{"compound": "bare Ru(0001) versus methylated amorphous SiO2 (a model of SiOCH), with 2.8 Si-CH3 and 1.4 OH per nm²", "system": "initial uptake of bis(2,4-dimethylpentadienyl)ruthenium after the inhibitor bis(dimethylamino)dimethylsilane (100 Pa; a layer with a one-molecule gap in each cell wherever it stays, which leaves SiOCH with none), precursor at 10 Pa", "method": "transition-state theory on rev-vdW-DF2//r²SCAN+rVV10 (no better than guessing on published processes)", "remark": "this method missed its lab check on sticking probabilities; first steps on ideal surfaces, not a film's selectivity; one patch of a glass that a learned potential made; the slab may have a lower form; this approach missed its lab check on selectivity; uptake on Ru(0001) may be too high; uptake on SiOCH may be too low", "log10 of the uptake rate on Ru(0001) over that on SiOCH (150 °C)": 11.5, "log10 of the uptake rate on Ru(0001) over that on SiOCH (250 °C)": 10.2, "log10 of the uptake rate on Ru(0001) over that on SiOCH (350 °C)": 8.9}